DFT results

- Li2AuAs (space group P63/mmc): DFT (r2SCAN) density 7.04 g/cm³, energy above competing phases 13 meV/atom, cohesive energy 2.99 eV/atom, states at Fermi level 0.06 per eV per atom
- Fe4BP (space group Pmc21): DFT (r2SCAN) formation energy -0.21 eV/atom
- PdIn (space group P213): the RPA on formation and cohesion (on PBEsol's orbitals) cohesive energy by the RPA 3.55 eV per atom
- Cs2HfF6 (space group Fm-3m), start: r²SCAN: GW (G₀W₀@r2SCAN) calculated band gap 11.48 eV
- CaRh3Ge2 (space group Imma): DFT (r2SCAN) net magnetic moment 0.00 μB/atom
- Sr2MnGaO5 (space group Ima2): r2SCAN+U largest altermagnetic splitting 0.10 eV, mean altermagnetic splitting 0.014 eV, lead of the best altermagnetic order over the best other 0.2 meV per magnetic atom
- monoclinic BiMnO3 (space group C2/c): DFT (r2SCAN) density 8.50 g/cm³, energy above competing phases 34 meV/atom, cohesive energy 4.48 eV/atom, states at Fermi level 0.04 per eV per atom; vs measured: BiMnO3 (perovskite): density 8.43 g/cm³ (from unit-cell volume)
- gamma-Li3PS4, start: r²SCAN: G₀W₀@r2SCAN least direct gap by G0W0 from r2SCAN 4.92 eV, excess of the least direct gap over the band gap by G0W0 from r2SCAN 0.00 eV
- Li2NiFeO4 (space group C2/c): r2SCAN+U net magnetic moment 0.00 μB/atom
- PtSi2B2P4 (space group P1): DFT (PBE) volume 14.7 Å³/atom
- Na2CdCl4 (space group Imma): DFT (r2SCAN) bulk modulus 25 GPa
- BaY3O5 (space group Cmcm): DFT (PBE) net magnetic moment 0.00 μB/atom
- RaBaFeWO6 (space group Cccm): r2SCAN+U calculated least direct gap 1.82 eV
- YAgMnBr6 (space group Pnn2): r2SCAN+U+rVV10 largest atomic moment 4.56 μB, magnetisation 0.00 T, lead of parallel spins over the best other order -1 meV per magnetic atom
- SrMn2Sb2 (space group I41md): DFT (r2SCAN) net magnetic moment 0.00 μB/atom
- TlMo3Te3 (space group P63/m): r2SCAN+rVV10 net magnetic moment 0.00 μB/atom